First-principles data

With HSE06, we obtain for Cd2HgSe2Te (Cm) a computed band gap of 0.76 eV.

With optB88-vdW, we obtain for a neutral Ta antisite on the La site in Ta₃LaO₉ (Pnma) (52-atom cell) (remark: doubtful: the moment doesn't fit the electron count, so bands are partly filled on this k-mesh) a net spin moment of the cell of 1.049 μB and a largest spin moment on one atom of 0.789 μB.

With r²SCAN+D3(BJ), we obtain for a neutral Y vacancy (3-fold site) in Y10Ga3As3 (P-62m) (32-atom cell) a density of states within about 0.4 eV of the Fermi level of 0.644 states/eV per atom.

With r2SCAN, we obtain for TiNiCu2 (P4/nmm) a lattice constant a of 3.075 Å, a lattice constant c of 10.51 Å, a density of 7.813 g/cm³, a mean distance to the nearest neighbour of 2.486 Å and a shortest distance between two atoms of 2.476 Å.

With rVV10, we obtain for Bi substituting for Ti in TiSe2O6 (R3) (1 in 4) a substitution energy of 6.13 eV.

With PBEsol, we obtain for the (11-20) surface of Sc4Pt2CuZn (R-3m) (11.5 Å film) a computed band gap of 0.00 eV.

With HSE06, we obtain for Cd substituting for Zn in SrPtZn (Pnma) (12.5% Cd) a density of states within about 0.4 eV of the Fermi level of 0.280 states/eV per atom.

With r2SCAN, we obtain for the InFe₂Hf₃ (101) surface (P4/mmm) (11.7 Å film) a work function of 3.67 eV.